{"formula": "sodium chromium selenide NaCrSe₂", "sg": "R3̄m", "case": "iodine-for-selenium substitution (I(Se)), 1 of 14 replaced", "xc": "r²SCAN", "net spin moment of the cell [μB]": 22, "largest spin moment on one atom [μB]": 3.156}
{"formula": "HfTiSi4", "sg": "C2/m", "xc": "PET-MAD-S 1.6 (machine-learned potential)", "volume [Å³/atom]": 15.2}
{"formula": "Bi₂O₂S (bismuth oxysulphide)", "sg": "Fmmm", "case": "neutral sulfur vacancy (V(S)), supercell size: 25 atoms", "xc": "GGA-PBEsol", "mean outward shift of the defect site's first shell of neighbours [Å]": 0.016, "largest shift of a host atom [Å]": 0.062}
{"formula": "scandium cobalt carbide Sc₃CoC₄", "sg": "Immm", "case": "(100) surface, 6.8 Å thick film", "xc": "GGA-PBEsol", "density of states within about 0.2 eV of the Fermi level [states/eV per atom]": 0.751}